Computed values

Sr4CoNbO8 (Cmmm) by DFT-r2SCAN -> density 5.58 g/cm³, energy above competing phases -28 meV/atom, cohesive energy 5.77 eV/atom